Calculated properties

At the r²SCAN level, rutile-type CaBr₂ shows a density of 3.274 g/cm³, a mean distance to the nearest neighbour of 2.900 Å, a lattice constant a of 6.814 Å, a lattice constant c of 4.367 Å and a mean distance from the Br site to its 3 nearest neighbours of 2.903 Å. As measured, CaBr2 (Pnnm) has a density of 3.4 g/cm³ (298 K).
According to PBE+D3(BJ), TaPtS₄ in P2/m has a density of 7.317 g/cm³, a mean distance to the nearest neighbour of 2.428 Å, a lattice constant a of 5.477 Å, a lattice constant b of 3.497 Å, a lattice constant c of 5.975 Å and a β of the conventional cell of 90.47 °.